Calculated properties

SrRa3Te4 (space group Cmmm) by r2SCAN+rVV10 shifted to the HSE06 gap -> refractive index na at 589 nm 2.49, nb(589 nm) 2.49, index of refraction along c at a wavelength of 589 nm 2.48
Nd2CN2S2 (space group C2/m) by r2SCAN shifted to the HSE06 gap -> nb(589 nm) 2.23, principal index of refraction at λ = 589 nm with vibration direction 21° from c 2.28, index of refraction at 13° to the a-axis for a wavelength of 589 nm 2.62
C9H16B9CoP2 (space group P-1) by r2SCAN+rVV10 shifted to the HSE06 gap -> principal index of refraction at λ = 589 nm with vibration direction 20° from c 2.01, index of refraction at 17° to the a-axis for a wavelength of 589 nm 2.03, index of refraction at 589 nm along a principal axis tilted 33° from b 2.25
Ag2GeBr4 (space group Fdd2) by r2SCAN+rVV10 shifted to the HSE06 gap -> refractive index na at 589 nm 2.44, nb(589 nm) 2.40, index of refraction along c at a wavelength of 589 nm 2.37
Li2Mg[B6O7(OH)6]2·2H2O (space group P-1) by r2SCAN+rVV10 shifted to the HSE06 gap -> index of refraction at 589 nm along a principal axis tilted 51° from b 1.47, principal index of refraction at λ = 589 nm with vibration direction 35° from c 1.54, index of refraction at 30° to the a-axis for a wavelength of 589 nm 1.56
U2CaSrO8 (space group R-3m) by r2SCAN shifted to the HSE06 gap -> ordinary refractive index at 589 nm 2.39, index of refraction along c at a wavelength of 589 nm 2.30
LiPN2 (space group P4_32_12) by r2SCAN shifted to the HSE06 gap -> ordinary refractive index at 589 nm 1.99, index of refraction along c at a wavelength of 589 nm 1.98
MgICl (space group P2_1/m) by r2SCAN+rVV10 shifted to the HSE06 gap -> index of refraction at 21° to the a-axis for a wavelength of 589 nm 1.91, principal index of refraction at λ = 589 nm with vibration direction 27° from c 1.91, nb(589 nm) 1.95
BaLiSbS3 (space group Pbam) by r2SCAN+rVV10 shifted to the HSE06 gap -> refractive index na at 589 nm 2.46, nb(589 nm) 2.42, index of refraction along c at a wavelength of 589 nm 2.45
Mn2Cu2O7 (space group C2/c) by r2SCAN+U shifted to the HSE06 gap -> refractive index n at 589 nm for polarisation normal to (100) 2.32, index of refraction along c at a wavelength of 589 nm 2.93, nb(589 nm) 3.05
NpPt3Rb2S6 (space group Fmmm) by r2SCAN+rVV10 shifted to the HSE06 gap -> refractive index na at 589 nm 3.32, nb(589 nm) 2.58, index of refraction along c at a wavelength of 589 nm 3.15
PuTl2RbF6 (space group P2_1/c) by r2SCAN shifted to the HSE06 gap -> nb(589 nm) 1.64, principal index of refraction at λ = 589 nm with vibration direction 12° from c 1.66, index of refraction at 22° to the a-axis for a wavelength of 589 nm 1.67
Na3Y3(BO3)4 (space group P63mc) by r2SCAN shifted to the HSE06 gap -> ordinary refractive index at 589 nm 1.63, index of refraction along c at a wavelength of 589 nm 1.62
Ag2KPSe3S (space group Cm) by r2SCAN+rVV10 shifted to the HSE06 gap -> index of refraction at 11° to the a-axis for a wavelength of 589 nm 2.54, principal index of refraction at λ = 589 nm with vibration direction 52° from c 2.78, nb(589 nm) 2.79
Zn(BF4)2 (zinc fluoroborate) (space group C2/m) by r2SCAN+rVV10 shifted to the HSE06 gap -> nb(589 nm) 1.36, principal index of refraction at λ = 589 nm with vibration direction 40° from c 1.38, index of refraction at 29° to the a-axis for a wavelength of 589 nm 1.40
CsCoScTe3 (space group Cmcm) by r2SCAN+rVV10 shifted to the HSE06 gap -> refractive index na at 589 nm 2.98, nb(589 nm) 2.70, index of refraction along c at a wavelength of 589 nm 4.13
SnAlCaH (space group P3m1) by r2SCAN shifted to the HSE06 gap -> ordinary refractive index at 589 nm 5.16, index of refraction along c at a wavelength of 589 nm 4.24
CsOsHBr6 (space group P-1) by r2SCAN+rVV10 shifted to the HSE06 gap -> index of refraction at 589 nm along a principal axis tilted 36° from b 2.11, index of refraction at 26° to the a-axis for a wavelength of 589 nm 2.35, principal index of refraction at λ = 589 nm with vibration direction 10° from c 2.76
C20H16N2O8 (space group P-1) by r2SCAN+rVV10 shifted to the HSE06 gap -> principal index of refraction at λ = 589 nm with vibration direction 49° from c 1.66, index of refraction at 47° to the a-axis for a wavelength of 589 nm 1.98, index of refraction at 589 nm along a principal axis tilted 32° from b 2.25
SnRb2F8 (space group C2/m) by r2SCAN shifted to the HSE06 gap -> principal index of refraction at λ = 589 nm with vibration direction 7° from c 1.37, nb(589 nm) 1.37, refractive index n for 589 nm light polarised nearly normal to the b–c plane 1.47
TaBiCa2O6 (space group Cmc2_1) by r2SCAN shifted to the HSE06 gap+SOC -> refractive index na at 589 nm 2.03, nb(589 nm) 1.97, index of refraction along c at a wavelength of 589 nm 2.08
BaSrAsH (space group P63mc) by r2SCAN+rVV10 shifted to the HSE06 gap -> ordinary refractive index at 589 nm 2.70, index of refraction along c at a wavelength of 589 nm 2.79
GdYV2O8 (space group I-4m2) by r2SCAN shifted to the HSE06 gap -> ordinary refractive index at 589 nm 2.03, index of refraction along c at a wavelength of 589 nm 2.21
La4CoCl5 (space group C2/m) by r2SCAN+rVV10 shifted to the HSE06 gap -> principal index of refraction at λ = 589 nm with vibration direction 50° from c 2.45, index of refraction at 16° to the a-axis for a wavelength of 589 nm 2.74, nb(589 nm) 2.95